DFT results

crystal; symmetry; system; functional; remark; result
Mo3Si; Pm-3n, cubic; substitutional Pd impurity at the Si site; r2SCAN; not checked against measurements; solution energy (against bulk Pd and bulk Si) 1.54 eV
polar orthorhombic Hf0.5Zr0.5O2 (space group 29) with cation-site Be at 3.12% and compensating O vacancies on 1.56% of the O sublattice; -; film constrained in plane to the (001) net of the polar phase, biaxially strained by 0%, own lowest-energy orientation, alloy modeled by one Zr16Hf15BeO63 SQS; PBEsol; not checked against measurements; "shortest edge of the pseudocubic cell 5.033 Å; middle edge of the pseudocubic cell 5.073 Å; longest edge of the pseudocubic cell 5.237 Å"
NbSi2; P6222, hexagonal; interstitial Ni (Ni_i) diffusion; optB86b-vdW on r2SCAN geometries; not checked against measurements; "migration barrier (along [100]) 2.13 eV; migration barrier (in all three dimensions) 2.37 eV; solution energy at the highest saddle (against bulk Ni) 2.97 eV"
the gas-phase ligand exchange GaF3 + Si(CH3)3(N(CH3)2) → Ga(N(CH3)2)F2 + SiF(CH3)3; -; -; r2SCAN-D4//ωB97X-D3(BJ); not checked against measurements; reaction enthalpy at 298 K -78.5 kJ/mol
superlattice built from repeated rutile TiO2/SnO2 (100) bilayers; -; 7/1 cation-layer stacking, stress-free; HSE06 on r2SCAN+rVV10 geometries; "not checked against measurements; the rutile cell can't hold a distortion that may lower it"; energy relative to 0.875 rutile TiO2 + 0.125 rutile SnO2 29.9 meV per formula unit
attack of HF(aq) that breaks the Si–N bond of SiF3-NHSiH3 (a cluster representing silicon nitride); -; 1 further explicit water, etchant at 1 mol/L, associative path; LC-ωPBE-D3(BJ)/SMD//B3LYP-D4; "this method missed its lab check; no saddle was found, so a constrained structure stands in for it"; Gibbs energy of the fourth transition state relative to the separated reactants (Si-N breaks, 25 °C) 13.7 kJ/mol
a 6-atom Rh cluster on bare monoclinic WO3(001); -; lowest form found, unreacted with the surface; HSE06+D3(BJ)//r2SCAN+rVV10; "the same calculation in r2SCAN+rVV10 missed its lab check; the program warned about an electronic state"; "binding energy per atom against isolated adatoms (positive if bound) 0.44 eV; binding energy per atom against free atoms (positive if bound) 3.20 eV; energy to split into adsorbed clusters of 4 and 2 atoms 2.65 eV"
AlSb (F-43m) with Si on 1.56% of the Sb sites (2.7×10²⁰ cm⁻³); -; periodic array of neutral dopants, at the undoped r2SCAN+rVV10 lattice, no spin-orbit coupling; LAK on r2SCAN geometries; not checked against measurements; Fermi level below the valence band edge (undoped host with as many holes in jellium) 0.115 eV